Calculated properties

Q: What does LDA give for HfTa₂SiC₄ (space group P3m1, #156) (in the HfTi₂SiC₄ lattice)?
A: The density of states within about 0.2 eV of the Fermi level is 0.189 states/eV per atom.

Q: What does PBEsol give for Cr₃Ge (space group Fm3̄m, #225) (remark: doubtful)?
A: The formation energy is 0.03 eV per atom.

Q: What does PBEsol give for Ti6Ga2O (space group Fm-3m)?
A: The formation energy is -0.95 eV per atom.

Q: What does SevenNet-l3i5 (machine-learned potential) give for Ba2SrNb3O9 (space group Cmmm)?
A: The volume is 14.1 Å³ per atom.

Task: estimate the PBEsol result for Ti₇Ga₂O₆ (space group C2/m, #12).
Answer: formation energy -2.26 eV per atom

Task: estimate the EAM (force field) result for Ag8Ni (space group I4/mmm).
Answer: volume 16.6 Å³ per atom

Q: What does HSE06 give for Ti₄O₅ (space group I4/m, #87) (under biaxial strain of -2% in the (001) plane) (remark: doubtful)?
A: The density of states within about 0.2 eV of the Fermi level is 0.242 states/eV per atom.

Task: estimate the rev-vdW-DF2 result for Sn₂Ta₂SSe₇ (space group P3m1, #156) (under biaxial strain of +1.6% in the (0001) plane).
Answer: volume 24.3 Å³ per atom

Task: estimate the HSE12s result for Ca2Co2Cu (space group Immm) (spins parallel) (remark: doubtful: the run may have ended in a false, metastable or unconverged electronic or spin state).
Answer: density of states within about 0.4 eV of the Fermi level 0.444 states/eV per atom, spin polarisation near the Fermi level -30.76 % and largest spin moment on one atom 1.895 μB

Q: What does HSE06+D3(BJ) give for C₄H₇I₂NS₂ (space group Cc, #9) (at a pressure of 2.5 GPa)?
A: The calculated band gap is 3.34 eV.

Q: What does r²SCAN+D3(BJ) give for copper(I) hexafluoroantimonate (CuSbF₆) (space group R3̄, #148)?
A: The volume is 13.6 Å³ per atom.

Q: What does PBEsol give for Al₂In₂NPAs₂ (space group C2, #5)?
A: The density of states within about 0.4 eV of the Fermi level is 0.076 states/eV per atom and the energy relative to the Pmm2 order is -37.55 meV/atom.